First-principles data

FeCo4 (space group I4/m), neutral Co vacancy / DFT-r2SCAN / vacancy-induced Δμ_tot -2 μ_B
Ga2O4Pb (space group #40), neutral O vacancy / DFT-HSE06 / vacancy-induced Δμ_tot 0.00 μ_B
sulvanite-type copper tantalum telluride, neutral Te vacancy / DFT-HSE06 / vacancy-induced Δμ_tot 0.00 μ_B
rhombohedral potassium metaniobate (space group #160), neutral O vacancy / DFT-r2SCAN / vacancy-induced Δμ_tot 0.96 μ_B
GaAlSb2 (space group P-4m2), neutral Al vacancy / DFT-r2SCAN / vacancy-induced Δμ_tot 0.00 μ_B
Dy2InTe (space group #63), neutral Te vacancy / r2SCAN+rVV10 (remark: 4f moments left out) / vacancy-induced Δμ_tot 0.00 μ_B
Ba8Pt5 (space group #166), neutral Ba vacancy / DFT-r2SCAN / vacancy-induced Δμ_tot 0.00 μ_B
As2SrZn2 (space group #164), neutral Zn vacancy / DFT-r2SCAN / vacancy-induced Δμ_tot 0.00 μ_B
GeLiTe2 (space group #2), neutral Te vacancy / r2SCAN+rVV10 / vacancy-induced Δμ_tot 0.00 μ_B
BeN4Si2Zn (space group #82), neutral N vacancy / DFT-r2SCAN / vacancy-induced Δμ_tot 1 μ_B
Dy2PbTe (space group I41/amd), neutral Te vacancy / r2SCAN+rVV10 (remark: 4f moments left out) / vacancy-induced Δμ_tot 0.00 μ_B
macedonite (lead(II) titanate), neutral Pb vacancy / DFT-r2SCAN / vacancy-induced Δμ_tot 0.00 μ_B
ordered Hg0.4Cd0.4Zn0.2Te (space group #119), neutral Cd vacancy / r2SCAN+rVV10 / vacancy-induced Δμ_tot 0.00 μ_B
ordered Ga0.2Al0.8Sb (space group #44), neutral Ga vacancy / DFT-r2SCAN / vacancy-induced Δμ_tot 1.69 μ_B
AgK2TaTe4 (space group #70), neutral Te vacancy / r2SCAN+rVV10 / vacancy-induced Δμ_tot 0.00 μ_B
Ca3HoPd4 (space group #123), neutral Ca vacancy / DFT-r2SCAN (remark: 4f moments left out) / vacancy-induced Δμ_tot 0.00 μ_B
strontium tellurate (space group #60), neutral O vacancy / PBE0 / vacancy-induced Δμ_tot 0.00 μ_B
cerium(IV) orthosilicate (space group #141), neutral Si vacancy / HSEsol / vacancy-induced Δμ_tot 2 μ_B
AgCu4Zr (space group #216), neutral Cu vacancy / r2SCAN+rVV10 / vacancy-induced Δμ_tot 0.00 μ_B
AgPd3S4 (space group #84), neutral Pd vacancy / r2SCAN+rVV10 / vacancy-induced Δμ_tot 0.00 μ_B
Hf7N8 (space group #2), neutral N vacancy / DFT-r2SCAN / vacancy-induced Δμ_tot 0.00 μ_B
Cu2ZnGeTe2S2 (space group C2), neutral Te vacancy / DFT-HSE06 / vacancy-induced Δμ_tot 0.00 μ_B
Ir7Ti (space group #225), neutral Ti vacancy / DFT-r2SCAN / vacancy-induced Δμ_tot 0.00 μ_B
BaCoTeO6 (space group P312), neutral O vacancy / r2SCAN+U / vacancy-induced Δμ_tot 2 μ_B
NaSe6Sn3 (space group #12), neutral Se vacancy / DFT-r2SCAN / vacancy-induced Δμ_tot 0.00 μ_B
ordered Zr0.8Ti0.2N (space group #87), neutral N vacancy / DFT-r2SCAN / vacancy-induced Δμ_tot 0.00 μ_B
N5Sc4Ti (space group #12), neutral N vacancy / DFT-r2SCAN / vacancy-induced Δμ_tot 0.00 μ_B
Ni2O9V4 (space group #9), neutral Ni vacancy / r2SCAN+U / vacancy-induced Δμ_tot 0.00 μ_B
BiGe3LiTe5 (space group #8), neutral Te vacancy / DFT-r2SCAN / vacancy-induced Δμ_tot 0.00 μ_B
B2La3N3Ni2 (space group #139), neutral N vacancy / DFT-r2SCAN / vacancy-induced Δμ_tot 0.93 μ_B
Ge4LiNaO9 (space group #29), neutral O vacancy / DFT-HSE06 / vacancy-induced Δμ_tot 0.00 μ_B
CaPt4In6 (space group P-6m2), neutral In vacancy / DFT-r2SCAN / vacancy-induced Δμ_tot 0.00 μ_B